DFT results

Task: estimate the HSE06-D3(BJ)//r2SCAN+rVV10 result for the etch step (*Ge)(*GeCl)(*Si)SiCl → the surface without it + SiCl2(g) (SiCl2 leaving, with its neighbour's Cl) on Si0.5Ge0.5(100)(2×1) with one Cl per dimer atom (1.22 nm² cell) (remark: not checked against measurements; one random arrangement of the alloy).
Answer: E_rxn to the separated products, best site found 4.65 eV

Task: estimate the ωB97M(2)//PBE0-D3(BJ) result for the gas-phase reaction CH2Cl2 → CHCl2 + H.
Answer: enthalpy of bond dissociation at 298 K 401.9 kJ/mol

Q: What does GGA-PBEsol give for Y-doped polar orthorhombic HfO2 (Pca2₁) with Y on 12.5% of cation sites and charge-compensating vacancies on 3.12% of O sites ((111) film at +2% biaxial strain, one quasi-random Hf28Y4O62 cell) (remark: not checked against measurements)?
A: The lattice constant a is 5.266 Å, the unit-cell dimension along the b axis is 5.102 Å and the lattice parameter c is 5.130 Å.

Q: What does HSE06-D3(BJ)//r2SCAN+rVV10 give for the etch step (*Si)SiBr3 → *SiBr + SiBr2(g) (SiBr2 leaving) on Si(111) with a full layer of H, one on each top Si atom (1.15 nm² cell) (remark: r2SCAN+rVV10 missed its lab check on desorption)?
A: The ΔE_rxn including desorption of the products is 2.01 eV and the energy to desorb the gaseous product is 0.52 eV.

Q: What does B3LYP-D4/C-PCM give for the first transition state in the aqueous cleavage of the Si-O bond of Si(OSiH3)2(CH3)-OSiH3 (a cluster model of a low-k organosilicate) by NH2O⁻ (3 further explicit waters, etchant at 1 mol/L, associative path; at this point: Si-O forms)?
A: The Si–O_LG distance (LG: leaving group) is 1.646 Å, the imaginary frequency magnitude is 96 1/cm, the silicon–oxygen separation along the forming bond is 2.617 Å and the angle θ between the incipient bond and the bond to the leaving group (LG) is 76 degrees.

Task: estimate the ωB97M-V//ωB97X-D3(BJ) result for the gas-phase dissociation GaCl2(NC4H8)⁻ → GaCl(NC4H8) + Cl⁻ (ligand: pyrrolidino) (remark: not checked against measurements).
Answer: ΔE_diss(0 K) 1.99 eV

Q: What does ωB97M-V/SMD//B3LYP-D4 give for the aqueous cleavage of the Ge-O bond of Ge(GeH3)3-OH (a cluster model of germanium) by H3PO4 (3 further explicit waters, etchant at 1 mol/L, associative path) (remark: this method missed its lab check)?
A: The E_elec(RC) rel. to isolated reactants is -57.1 kJ/mol, the electronic energy of the adduct intermediate relative to the separated reactants is -44.8 kJ/mol, the ΔE(TS2, Ge–O cleavage) relative to separated reactants is -31.6 kJ/mol and the electronic energy of the product complex relative to the isolated reactants is -71.5 kJ/mol.

Q: What does GGA-PBEsol give for N diffusion along the (11-21)[1-100] symmetric tilt grain boundary in hcp Ru (remark: the same calculation in r2SCAN missed its lab check)?
A: The interstitial N E_m ∥ [1-100] is 0.95 eV and the interstitial N E_m ∥ [11-2-6] is 0.95 eV.